- MgNaBN2 (space group I-4m2), -1.5% uniaxial strain along [001]: ωB97X computed direct gap E_g,dir 8.548 eV
- ordered Hg0.25Zn0.75Se (space group P3m1): PBEsol+U V/N 23.3 Å3/atom
- ordered BeSiAs0.5P1.5 (space group C2): PBEsol conduction-band effective mass 0.32 m_0
- CrSc2N3 (space group I4/mmm): PBEsol (remark: not the ground state) V/N 10.3 Å3/atom
- OsCs2O2F4 (space group C2/m): LDA E_f -2.45 eV atom⁻¹
- Cd4MgSe2Te3 (space group Imm2): r2SCAN0 computed direct gap E_g,dir 2.587 eV
- Ba3As2P4N8O6 (space group P-1): r²SCAN V/N 13.7 Å3/atom
- Be2AuGaSe4 (space group I-42m): HSE06 (remark: without LO-TO splitting) maximum zone-center phonon frequency (no LO-TO splitting) 490 cm⁻¹
- HfPt2In (space group P4/mmm): r²SCAN V/N 18.3 Å3/atom
- Ga2InLuN4 (space group P3m1): PET-OMat-S (machine-learned potential) isotropic shear modulus μ (Hill approximation) 57.28 GPa, Young's modulus E in the Hill approximation 149.9 GPa, single-crystal elastic constant C11 219.4 GPa, single-crystal elastic constant C12 83.89 GPa, single-crystal elastic constant C13 80.57 GPa, single-crystal elastic constant C33 247.8 GPa
- ordered InP0.6As0.4 (space group Imm2): optB88-vdW E_f -0.21 eV atom⁻¹
- wurtzite indium monophosphide, -3% biaxial strain in the (10-10) plane: optB88-vdW strain energy 17.67 meV/atom, half-trace of the in-plane stress tensor (compression negative) -3.587 GPa